Relaxed structures from a DFT study of these cases:
- H in place of one Si atom in the top plane of the Si/Ti-terminated Ti5Si3(0001) surface; H sits at the side of the vacancy
- H in place of one Si atom 2.6 Å below the Si/Ti-terminated Ti5Si3(0001) surface; H sits at the side of the vacancy
- H in place of one Si atom 5.1 Å below the Si/Ti-terminated Ti5Si3(0001) surface; H sits at the side of the vacancy

They can include metastable forms, forms that only their symmetry keeps from distorting, and reference structures, such as a clean host or a free molecule. Many lattices were held, and may come from another functional. Learned potentials proposed many of the starting structures, and made any amorphous part.

A slab (1 H, 17 Si and 28 Ti atoms), relaxed in rev-vdW-DF2 with the first 16 atoms held:
46
Lattice="7.4436 0 0 -3.7218 6.4463 0 0 0 26.3" pbc="T T F"
Si 2.915 0 5.5
Ti 5.585 0 5.5
Ti 0.929 1.609 5.5
Si -1.458 2.524 5.5
Si 2.264 3.922 5.5
Ti -2.793 4.837 5.5
Ti 3.722 2.149 6.776
Ti 0 4.298 6.776
Ti 1.858 0 8.052
Si 4.529 0 8.052
Ti -0.929 1.609 8.052
Si 1.458 2.524 8.052
Si -2.264 3.922 8.052
Ti 2.793 4.837 8.052
Ti 3.722 2.149 9.328
Ti 0 4.298 9.328
Si 2.926 0 10.612
Ti 0.925 1.596 10.591
Si -1.46 2.529 10.591
Si 2.259 3.913 10.612
Ti -2.799 4.848 10.626
Ti 1.877 6.443 10.591
Ti 3.732 2.153 11.879
Ti -0.008 4.291 11.879
Ti -0.917 1.589 13.116
Si 1.462 2.521 13.125
Si 0.808 6.441 13.126
Si -2.254 3.904 13.201
Ti 2.795 4.827 13.18
Ti -1.856 6.44 13.18
Ti 3.699 2.127 14.459
Ti 0.031 4.306 14.459
Ti 0.953 1.562 15.611
Si -1.444 2.501 15.574
Ti 1.893 6.402 15.612
Ti -2.839 4.918 15.71
Si 2.236 3.852 15.82
Si -0.732 6.436 15.82
Ti 3.998 2.338 17.211
Ti -0.301 4.153 17.211
Ti -0.715 1.239 17.885
Ti 1.795 0.015 18.103
Si 1.548 2.565 18.103
Ti 2.811 4.899 18.103
Si 0.727 6.388 18.103
H -1.676 2.903 18.183

A slab (1 H, 17 Si and 28 Ti atoms), relaxed in rev-vdW-DF2 with the first 16 atoms held:
46
Lattice="7.4436 0 0 -3.7218 6.4463 0 0 0 26.3" pbc="T T F"
Si 2.915 0 5.5
Ti 5.585 0 5.5
Ti 0.929 1.609 5.5
Si -1.458 2.524 5.5
Si 2.264 3.922 5.5
Ti -2.793 4.837 5.5
Ti 3.722 2.149 6.776
Ti 0 4.298 6.776
Ti 1.858 0 8.052
Si 4.529 0 8.052
Ti -0.929 1.609 8.052
Si 1.458 2.524 8.052
Si -2.264 3.922 8.052
Ti 2.793 4.837 8.052
Ti 3.722 2.149 9.328
Ti 0 4.298 9.328
Si 2.925 0 10.611
Ti 0.924 1.596 10.595
Si -1.46 2.529 10.595
Si 2.259 3.913 10.611
Ti -2.799 4.849 10.619
Ti 1.878 6.444 10.595
Ti 3.73 2.152 11.879
Ti -0.007 4.292 11.879
Ti -0.921 1.595 13.131
Si 1.463 2.523 13.13
Si 0.805 6.441 13.13
Si -2.259 3.914 13.184
Ti 2.795 4.831 13.173
Ti -1.859 6.441 13.174
Ti 3.715 2.133 14.454
Ti 0.017 4.295 14.454
Ti 0.952 1.562 15.612
Ti 1.893 6.402 15.612
Si -1.447 2.506 15.671
Ti -2.82 4.885 15.741
Si 2.235 3.859 15.796
Si -0.738 6.44 15.796
Ti 3.882 2.252 17.135
Ti -0.169 4.21 17.134
Ti -0.677 1.172 17.862
Si 1.521 2.544 18.127
Ti 2.823 4.85 18.111
Ti -1.89 6.426 18.111
Si 0.758 6.401 18.127
H -3.615 6.261 19.049

A slab (1 H, 17 Si and 28 Ti atoms), relaxed in rev-vdW-DF2 with the first 16 atoms held:
46
Lattice="7.4436 0 0 -3.7218 6.4463 0 0 0 26.3" pbc="T T F"
Si 2.915 0 5.5
Ti 5.585 0 5.5
Ti 0.929 1.609 5.5
Si -1.458 2.524 5.5
Si 2.264 3.922 5.5
Ti -2.793 4.837 5.5
Ti 3.722 2.149 6.776
Ti 0 4.298 6.776
Ti 1.858 0 8.052
Si 4.529 0 8.052
Ti -0.929 1.609 8.052
Si 1.458 2.524 8.052
Si -2.264 3.922 8.052
Ti 2.793 4.837 8.052
Ti 3.722 2.149 9.328
Ti 0 4.298 9.328
Si 2.923 0 10.609
Ti 5.591 0 10.602
Ti 0.925 1.599 10.613
Si -1.46 2.531 10.595
Si 2.262 3.916 10.595
Ti -2.797 4.847 10.613
Ti 3.726 2.157 11.885
Ti 0.004 4.289 11.885
Si 4.536 0 13.128
Ti -0.909 1.6 13.12
Ti 2.813 4.846 13.12
Ti 1.851 0 13.152
Si 1.47 2.545 13.175
Si -2.252 3.902 13.174
Ti 3.71 2.038 14.475
Ti -0.012 4.408 14.475
H 1.957 0 15.3
Ti 0.878 1.609 15.589
Si -1.446 2.578 15.646
Si 2.276 3.868 15.645
Ti 4.6 4.837 15.588
Ti 5.64 0 15.652
Ti 3.913 2.253 17.18
Ti 0.192 4.193 17.181
Ti 2.264 0 17.273
Ti -0.754 1.554 17.973
Ti 2.969 4.893 17.973
Si 4.72 0 18.174
Si 1.629 2.373 18.178
Si -2.093 4.073 18.177

A slab (1 H, 17 Si and 28 Ti atoms), relaxed in rev-vdW-DF2 with the first 16 atoms held:
46
Lattice="7.4436 0 0 -3.7218 6.4463 0 0 0 26.3" pbc="T T F"
Si 2.915 0 5.5
Ti 5.585 0 5.5
Ti 0.929 1.609 5.5
Si -1.458 2.524 5.5
Si 2.264 3.922 5.5
Ti -2.793 4.837 5.5
Ti 3.722 2.149 6.776
Ti 0 4.298 6.776
Ti 1.858 0 8.052
Si 4.529 0 8.052
Ti -0.929 1.609 8.052
Si 1.458 2.524 8.052
Si -2.264 3.922 8.052
Ti 2.793 4.837 8.052
Ti 3.722 2.149 9.328
Ti 0 4.298 9.328
Si 2.925 0 10.616
Ti 0.934 1.592 10.575
Si -1.449 2.51 10.583
Si 2.259 3.913 10.616
Ti -2.814 4.873 10.584
Ti 1.876 6.433 10.575
Ti 3.784 2.166 11.858
Ti -0.046 4.252 11.858
H -2.77 4.798 12.489
Ti -0.889 1.539 13.132
Si 1.503 2.533 13.127
Ti 2.857 4.876 13.111
Ti -1.929 6.41 13.111
Si 0.777 6.411 13.127
Ti 3.787 2.16 14.382
Ti -0.042 4.247 14.382
Si 2.26 3.882 15.602
Si -0.77 6.43 15.601
Ti 0.934 1.567 15.66
Si -1.459 2.527 15.653
Ti -2.802 4.853 15.723
Ti 1.898 6.421 15.66
Ti 3.727 2.134 17.103
Ti 0.01 4.286 17.102
Ti -0.934 1.617 18.033
Ti 2.786 4.784 18.017
Ti -1.815 6.425 18.016
Si 1.444 2.47 18.238
Si 0.861 6.431 18.238
Si -2.27 3.932 18.265
